r2SCAN + SOC predicts that ScCa₂SbO₆ (space group C2/m, No. 12) has a valence spin splitting of 0.00 meV, a valence spin splitting coefficient α of 0.00 eV Å, a conduction spin splitting of 0.00 meV and a conduction spin splitting coefficient α of 0.00 eV Å.
r2SCAN + SOC predicts that K2ScHBr6 (space group P-1) has a valence spin splitting of 0.00 meV, a valence spin splitting coefficient α of 0.00 eV Å, a conduction spin splitting of 0.00 meV and a conduction spin splitting coefficient α of 0.00 eV Å.
r2SCAN + SOC gives Pt4SeS3 (space group P-4m2) a valence spin splitting of 0.00 meV, a conduction spin splitting of 0.00 meV and a conduction spin splitting coefficient α of 0.10 eV Å.
r2SCAN + SOC predicts that C₁₁H₂₁NO₄ (space group P2₁, No. 4) has a valence spin splitting of 1 meV and a conduction spin splitting of 0.00 meV.
r2SCAN + SOC predicts that RbHBrF (space group Cm, No. 8) has a valence spin splitting of 0.00 meV and a conduction spin splitting of 0.00 meV.
r2SCAN + SOC predicts that Sr₄GeBr₄ (space group C2/m, No. 12) has a valence spin splitting of 0.00 meV, a valence spin splitting coefficient α of 0.00 eV Å, a conduction spin splitting of 0.00 meV and a conduction spin splitting coefficient α of 0.00 eV Å.
r2SCAN + SOC gives ordered Hg₀.₅Cd₀.₅Te (space group Cm, No. 8) a valence spin splitting of 0.00 meV, a valence spin splitting coefficient α of 0.73 eV Å, a conduction spin splitting of 6 meV and a conduction spin splitting coefficient α of 1.3 eV Å.
r2SCAN + SOC gives Rb2Ba3Br8 (space group C2/m) a valence spin splitting of 0.00 meV, a valence spin splitting coefficient α of 0.00 eV Å, a conduction spin splitting of 0.00 meV and a conduction spin splitting coefficient α of 0.00 eV Å.
r2SCAN + SOC gives Ba₂SiO₂S₂ (space group P2₁/m, No. 11) a valence spin splitting of 0.00 meV, a valence spin splitting coefficient α of 0.00 eV Å, a conduction spin splitting of 0.00 meV and a conduction spin splitting coefficient α of 0.00 eV Å.
r2SCAN + SOC gives InIBr4 (space group C2/c) a valence spin splitting of 0.00 meV, a valence spin splitting coefficient α of 0.00 eV Å, a conduction spin splitting of 0.00 meV and a conduction spin splitting coefficient α of 0.00 eV Å.
r2SCAN + SOC gives Bi₂La₂O₇ (space group P2₁, No. 4) a valence spin splitting of 18 meV, a conduction spin splitting of 0.00 meV and a conduction spin splitting coefficient α of 0.06 eV Å.
r2SCAN + SOC gives La2WN4 (space group Fddd) a valence spin splitting of 0.00 meV, a valence spin splitting coefficient α of 0.00 eV Å, a conduction spin splitting of 0.00 meV and a conduction spin splitting coefficient α of 0.00 eV Å.
r2SCAN + SOC predicts that AgB₄O₆F (space group C2, No. 5) has a valence spin splitting of 1 meV and a conduction spin splitting of 0.00 meV.
r2SCAN + SOC gives Cs₃Br₂F (space group Cmcm, No. 63) a valence spin splitting of 0.00 meV, a valence spin splitting coefficient α of 0.00 eV Å, a conduction spin splitting of 0.00 meV and a conduction spin splitting coefficient α of 0.00 eV Å.
r2SCAN + SOC predicts that CaHF₃ (space group Cmce, No. 64) has a valence spin splitting of 0.00 meV, a valence spin splitting coefficient α of 0.00 eV Å, a conduction spin splitting of 0.00 meV and a conduction spin splitting coefficient α of 0.00 eV Å.
r2SCAN + SOC gives C₁₁H₉N₅O₈ (space group Cc, No. 9) a valence spin splitting of 0.00 meV and a conduction spin splitting of 0.00 meV.
r2SCAN + SOC predicts that TlCaZrF7 (space group Cmcm) has a valence spin splitting of 0.00 meV, a valence spin splitting coefficient α of 0.00 eV Å, a conduction spin splitting of 0.00 meV and a conduction spin splitting coefficient α of 0.00 eV Å.
r2SCAN + SOC predicts that GaK₂I₃ (space group Immm, No. 71) has a valence spin splitting of 0.00 meV, a valence spin splitting coefficient α of 0.00 eV Å, a conduction spin splitting of 0.00 meV and a conduction spin splitting coefficient α of 0.00 eV Å.
r2SCAN + SOC gives Mo₂YTlO₈ (space group P3̄m1, No. 164) a valence spin splitting of 0.00 meV, a valence spin splitting coefficient α of 0.00 eV Å, a conduction spin splitting of 0.00 meV and a conduction spin splitting coefficient α of 0.00 eV Å.
r2SCAN + SOC predicts that NbCaSbO₆ (space group P3̄1c, No. 163) has a valence spin splitting of 0.00 meV, a valence spin splitting coefficient α of 0.00 eV Å, a conduction spin splitting of 0.00 meV and a conduction spin splitting coefficient α of 0.00 eV Å.
r2SCAN + SOC gives CrCdO₄ (space group Cmcm, No. 63) a valence spin splitting of 0.00 meV, a valence spin splitting coefficient α of 0.00 eV Å, a conduction spin splitting of 0.00 meV and a conduction spin splitting coefficient α of 0.00 eV Å.
r2SCAN + SOC gives CsBr₂F₇ (space group P2₁/c, No. 14) a valence spin splitting of 0.00 meV, a valence spin splitting coefficient α of 0.00 eV Å, a conduction spin splitting of 0.00 meV and a conduction spin splitting coefficient α of 0.00 eV Å.
r2SCAN + SOC gives Mg₃Tl₂Br₈ (space group C2/m, No. 12) a valence spin splitting of 0.00 meV, a valence spin splitting coefficient α of 0.00 eV Å, a conduction spin splitting of 0.00 meV and a conduction spin splitting coefficient α of 0.00 eV Å.
r2SCAN + SOC predicts that C₁₂H₈N₄O₉ (space group P1̄, No. 2) has a valence spin splitting of 0.00 meV, a valence spin splitting coefficient α of 0.00 eV Å, a conduction spin splitting of 0.00 meV and a conduction spin splitting coefficient α of 0.00 eV Å.